First-principles data

ZnIn2S4 (space group P63mc) by r2SCAN and r2SCAN+rVV10 → highest LO frequency of the IR-active modes 384 cm-1
MgSO4·H2O (space group C2/c) by r²SCAN → highest LO frequency of the IR-active modes 3393 cm-1